Calculated properties

r²SCAN run on Sc2NbC2 in C2/c finished: interband ε2 (3 eV) = 10, interband ε2 (5 eV) = 9.8
r²SCAN run on Hf3TiIr12 in P4/mmm finished: interband ε2 (0.5 eV) = 50, interband ε2 (0.75 eV) = 30, interband ε2 (1 eV) = 29, interband ε2 (1.25 eV) = 42, interband ε2 (1.5 eV) = 22, interband ε2 (2 eV) = 22